Calculated properties

compound & symmetry & system & method & remark & result \\
\hline
bare (0001)-oriented Ru & - & band of the C-H stretch of CH3 bonded to N (the 3rd highest in wavenumber of 5 such; one mode per cell) at the reacting site after the step Hf(NMe2)4 → Hf(NMe2)3* + NMe2*, 1.0 nm² cell & r2SCAN+rVV10 & such values missed their lab check in r2SCAN+rVV10; the product may have lower forms & harmonic wavenumber 2890 cm-1; anharmonic wavenumber (Morse estimate) 2759 cm-1; harmonic wavenumber with D in place of H 2083 cm-1 \\
polar orthorhombic (Pca21) HfO2 with La on 6.25% of the cation sites and compensating vacancies on 1.56% of the O sites & - & stress-free, one quasi-random Hf30La2O63 cell, lowest unconstrained path found for polarization reversal in 32 formula units & r2SCAN+rVV10 & not checked against measurements & switching barrier 43.8 meV per formula unit \\
BeTe & F-43m & slip by 1/2[1-10] on the (111) plane, in the glide set & r2SCAN meta-GGA & - & slip vector length 4.001 Å \\
amorphous HfO2 with 6.7 OH per nm² & - & Si atom (bonded to 4 O, and to O of the surface) of intact adsorbed Si(OEt)4, coverage 0.84 per nm² & PBEsol ΔSCF on r2SCAN+rVV10 geometries & not checked against measurements; one small patch, and a learned potential made the glass; a bond of the surface opens & core-level Si 2p3/2 binding-energy shift (relative to Si bonded to 4 O in gaseous Si(OEt)4) -0.05 eV \\
the gas-phase reaction Mo(CH2CHCH2)Cp(CO)2 → MoCp(CO)2 + CH2CHCH2 & - & - & a collision-limit estimate on ωB97M(2)//PBE0-D3(BJ) with Lindemann falloff & not checked against measurements; a ground state's spin is unsure & log10 of an upper bound on the rate constant in s⁻¹ (300 °C, in 100 Pa of N2) -12.4 \\
aqueous [AsO2(OH)]²⁻ & - & trigonal pyramidal, singlet & B3LYP-D4/C-PCM with 12 explicit outer waters & - & mean bond length from As to oxo 1.760 Å; mean bond length from As to hydroxide 1.906 Å; mean number of hydrogen bonds donated to the outer waters 1; mean number of hydrogen bonds accepted from the outer waters 8 \\
SiO2 on Si0.5Ge0.5(001) strained to Si & - & Si dangling bond (backed by two Si and one Ge, a centre of the Pb family) near the interface, 0.9 Å into the Si0.5Ge0.5 from interface 1, total charge +1, reaction: Si-H + H on an anion → bare Si + H2 & r2SCAN + transition-state theory with a kT/h prefactor & one path at one site in one model; a lower spin state wasn't relaxed; the same calculation in HSE06 missed its lab check & log10 of the zero-point-corrected reverse rate per second (at 125 °C) 7.3; log10 of the zero-point-corrected reverse rate per second (at 400 °C) 9.8 \\
the reaction AlH(N(CH3)3)* → Al(N(CH3)3)* + H* on Al/Ni-terminated NiAl(110) & - & - & harmonic transition-state theory on rev-vdW-DF2 & this method missed its lab check on barriers & log10 of the forward rate constant in s⁻¹ (200 °C) 10.9; log10 of the forward rate constant in s⁻¹ (300 °C) 11.3; log10 of the forward rate constant in s⁻¹ (400 °C) 11.6; log10 of the backward rate constant in s⁻¹ (300 °C, per site at unit coverages) 11.2 \\
interstitial F in amorphous InGaZnO4 (cooled at 270 K/ps) & - & charge -1, as a fluoride ion, with F bonded to Zn at 2.02 Å, Zn at 2.16 Å, In at 2.22 Å & r2SCAN meta-GGA & a learned potential made the glass & highest harmonic wavenumber of the defect's atoms, with the host held 364 cm-1; Bader charge of that F -0.79 e \\
S at the Cu(111)/α-quartz SiO$_2$(0001) coincidence interface with O-terminated SiO$_2$ & - & one solute atom per 0.66 nm², matched at 4:1 surface cells, rotated by 0°, SiO2 strained by 2.8% and 2.8% & DFT (PBEsol) & not checked against measurements; an idealized interface, with no sites tried inside the SiO2 & segregation energy from a substitutional site in bulk Cu (negative if bound) (most stable site) -1.09 eV \\
shorted metal-ferroelectric-metal structure of Pca2_1 Hf$_{0.5}$Zr$_{0.5}$O$_2$(001) with W(110) as top and bottom electrodes & - & 8 cation planes thick, ordered alloy, bcc W strained to fit the film, abrupt single-domain model, polarization counted from cubic fluorite, with 1/2 N added for each outermost cation at its top interface, polarized away from the top interface, at the interface that the polarization points away from & r2SCAN+rVV10 & not checked against measurements & areal density of contacts from the film's N to the electrode's W 11.4 per nm²; shortest length of contacts from the film's N to the electrode's W 2.00 Å; mean length of contacts from the film's N to the electrode's W 2.09 Å; areal density of contacts from the film's O to the electrode's W 17.7 per nm²; shortest length of contacts from the film's O to the electrode's W 2.05 Å; mean length of contacts from the film's O to the electrode's W 2.16 Å \\
gaseous Pt(CO) & - & name: carbonylplatinum & ωB97M-V//ωB97X-D3(BJ) & - & Pt 6s share of the extra electron's orbital in the relaxed anion 43 %; C 2s share of the extra electron's orbital in the relaxed anion 15 %; Pt 5d share of the extra electron's orbital in the relaxed anion 11 %; share of the extra electron's orbital in the relaxed anion that lies outside the free atoms' occupied shells 31 %; root-mean-square radius of the extra electron's orbital in the relaxed anion 2.1 Å \\
a-InGaZnO (In:Ga:Zn = 3:1:1) & - & O atom (bonded to 2 In and 1 Ga; 2.43 Å from the defect) at interstitial H (charge -1; as H on metal; nearest metals Zn at 1.6 Å, Zn at 1.7 Å, In at 2.6 Å, In at 2.7 Å and In at 3.5 Å) & HSE06 on r2SCAN geometries & such values missed their lab check; a learned potential made the glass; usually not the lowest form at this charge; includes a lasting rearrangement of the glass & quadrupole coupling C_Q of ¹⁷O 2.94 MHz \\
substrate-free ZrO$_2$ film with a thickness of 8 cation layers, cut parallel to the (101) plane of the polar Pca21 crystal & - & polar axis c, with 1 × (O replaced by N on the positive face and H⁺ added on the negative face) per 37 Å² cell & r2SCAN+rVV10 & not checked against measurements & mean bond length of O bound to 2 cations (at the polarization's positive face) 2.00 Å; mean Bader charge of O bound to 2 cations (at the polarization's positive face) -1.25 e; mean bond length of O bound to 3 cations (at the polarization's positive face) 2.14 Å; mean Bader charge of O bound to 3 cations (at the polarization's positive face) -1.32 e \\
rock-salt SnAs & Fm-3m & - & r2SCAN + SOC + Boltzmann transport & the same calculation in r2SCAN missed its lab check; the phonons aren't converged & electron mean free path at 295 K, as ρλ over the phonon-limited resistivity 9.88 nm; current-weighted electron mean free path at 295 K 10.1 nm \\
SiH$_4$ surface species on the silicon termination of C54-TiSi$_2$(111) with CH$_3$CH(CH$_3$)O preadsorbed at an areal density of 4.4 nm⁻² & - & 1.36 nm² cell & optB88-vdW//rev-vdW-DF2 & the same calculation in rev-vdW-DF2 missed its lab check on clean surfaces; the surface itself rearranges; the layer rearranges into a lower form than its reference; an adsorbed state may be short-lived; it may split as it lands; the search may have missed a lower arrangement of the layer & adsorption energy (negative if bound) -0.22 eV \\
D022 Al3Hf & I4/mmm & D022 structure & r2SCAN + Boltzmann transport & this method missed its lab check & electron mean free path at 295 K, as ρλ over the phonon-limited resistivity (along a) 16.3 nm; electron mean free path at 295 K, as ρλ over the phonon-limited resistivity (along c) 16.2 nm; current-weighted electron mean free path at 295 K (along a) 17.5 nm; current-weighted electron mean free path at 295 K (along c) 16.9 nm \\
bond cleavage in adsorbed CH$_3$CH yielding CH$_3$C* + H* on the Mo/Si termination of tetragonal MoSi$_2$(110) & - & - & RPBE//rev-vdW-DF2 & not checked against measurements & reaction energy (each species adsorbed separately) -0.44 eV \\
polar orthorhombic (Pca21) HfO2 with Se on 6.25% of the anion sites & - & stress-free, Hf32O60Se4 cell & HSE06 on r2SCAN+rVV10 geometries & not checked against measurements & computed band gap (counting any defect levels) 3.39 eV \\
zinc-blende SiC (3C, F-43m) with 3.7% As substitution on the C sublattice (1.8×10²¹ dopants/cm³) & - & periodic array of neutral dopants, at the undoped r2SCAN lattice, no spin-orbit coupling & r2SCAN meta-GGA & not checked against measurements & number of free electrons per dopant 1 \\
H$_2$O$_2$-mediated oxidation of the SiGe model compound Ge(SiH$_3$)F$_2$–H at the Ge–H bond in water & - & 3 further explicit waters, etchant at 1 mol/L, multistep oxidation & ωB97M-V/SMD//B3LYP-D4 & this method missed its lab check; the change with temperature is unreliable; probably too high, as this functional overestimates saddles with a long O-O bond; ωB97M-V's barriers for Ge and SiGe are far above those from measured etch rates & Gibbs energy barrier at 80 °C (largest rise from the reactants or any minimum reached first) 141.7 kJ/mol; log10 of the Eyring rate per bond in s⁻¹ (80 °C, 1 mol/L of etchant) -8.1 \\
zinc-blende-type Al$_{0.75}$Sc$_{0.25}$N alloyed with Si, with cation-site fractions of 12.5% Si and 4.17% compensating vacancies & - & stress-free, one quasi-random Al28Sc12Si6N48 cell & HSE06 on r2SCAN+rVV10 geometries & not checked against measurements & highest filled level relative to the wurtzite phase's (aligned at the anions) -0.02 eV; lowest empty level relative to the wurtzite phase's (aligned at the anions) -0.94 eV \\
3C-SiC & F-43m & vacant Si site, net spin 0 μB at charge 0 and 1 μB at charge -1, in a metastable form at charge -1 & r2SCAN meta-GGA & the spin is unsure; may be a broken-symmetry spin state; such energies were too low in their lab check & vertical emission energy if radiative (electron capture at charge 0) 0.32 eV; vertical photoionization energy (electron release from charge -1) 0.78 eV; vertical emission energy if radiative (hole capture at charge -1) 0.94 eV; vertical photoionization energy (hole release from charge 0) 1.41 eV \\
CH$_3$NCH* → CH$_3$N* + CH* on Si-terminated CoSi$_2$(111) with 13.5 preadsorbed Si atoms/nm² & - & 1.12 nm² cell & harmonic transition-state theory on r2SCAN+rVV10//rev-vdW-DF2 & the same calculation in rev-vdW-DF2 missed its lab check on clean surfaces' barriers; the surface itself rearranges & log10 of the forward rate constant in s⁻¹ (200 °C) -0.1; log10 of the forward rate constant in s⁻¹ (300 °C) 2.2; log10 of the forward rate constant in s⁻¹ (400 °C) 3.8; log10 of the backward rate constant in s⁻¹ (300 °C, per site at unit coverages) -7.5 \\